Simulation summary

When Hg2Mo2O7 (P-1) is calculated with r²SCAN, the valence-band separation E_v1 − E_v2 is 0.06 eV.